Simulation summary

CaTiO₃ perovskite with 2 Ca→K and 2 Ti→Ta substitutions per 8 formula units, a single unstressed quasirandom cell of Cc symmetry, pseudocubic lattice parameters a ≤ b ≤ c by DFT-PBEsol (remark: not checked against measurements; the perovskite cell's tilts and polarity may come from its cation order) => largest departure of a unit-cell angle from 90° 0.1 deg